{"formula": "ferroelectric orthorhombic (Pca2_1) Hf0.5Zr0.5O2(111) sandwiched between short-circuited Pt(111) electrodes", "case": "6 cation planes thick, ordered alloy, fcc Pt strained to fit the film, abrupt single-domain model, polarization counted from cubic fluorite, with Ta in place of all the outermost cations and 1/2 O added for each outermost cation at its top interface, polarized away from the top interface, at the interface that the polarization points away from", "xc": "r2SCAN+rVV10", "remark": "not checked against measurements; an electrode reconstructed; the film reconstructed here", "surface density of contacts between the film's O and the electrode's Pt [per nm²]": 4.4, "shortest O(film)–Pt(electrode) distance [angstrom]": 1.97, "average length of interfacial contacts between O atoms of the film and Pt atoms of the electrode [angstrom]": 2.02, "surface density of contacts between the film's Ta and the electrode's Pt [per nm²]": 2.2, "shortest Ta(film)–Pt(electrode) distance [angstrom]": 3.67, "average length of interfacial contacts between Ta atoms of the film and Pt atoms of the electrode [angstrom]": 3.67}